At the PBEsol+DMFT level, TiIr2Ga [Fm-3m] shows a computed bandgap energy of 0.00 eV.